DFT results

Within PBEsol, orthorhombic Ge5SnSe4Te2 (space group Pmm2) is found to have a reflectivity R(λ = 589 nm) of 58.26 %, an index of refraction n for 589 nm light of 3.433, an Im(ñ) at 589 nm of 3.639, an index of refraction n for 193 nm light of 0.766 and an Im(ñ) at 193 nm of 2.201.

Within MGGAC, monoclinic Sn3TiSSe7 (space group Pm) (under biaxial strain of -2.4% in the (001) plane, other dimensions fixed) (remark: doubtful: so small a gap may close between the k-points) is found to have a reflectivity R(λ = 589 nm) of 29.11 %, an index of refraction n for 589 nm light of 3.150, an Im(ñ) at 589 nm of 0.743, an index of refraction n for 193 nm light of 2.308 and an Im(ñ) at 193 nm of 2.312.

hexagonal NiAgS2 (space group P6_3/mmc) (biaxial ε∥ = +0.75%, (0001) plane) was studied in r2SCAN, where its reflectivity R(λ = 589 nm) equals 48.62 %, its index of refraction n for 589 nm light equals 3.235, its Im(ñ) at 589 nm equals 2.692, its index of refraction n for 193 nm light equals 1.278 and its Im(ñ) at 193 nm equals 1.097.

orthorhombic PdIrCa (space group Imma) (with the lattice vectors of CaIrNi) was studied in r2SCAN, where its reflectivity R(λ = 589 nm) equals 66.41 %, its index of refraction n for 589 nm light equals 2.489, its Im(ñ) at 589 nm equals 4.179, its index of refraction n for 193 nm light equals 1.188 and its Im(ñ) at 193 nm equals 1.583.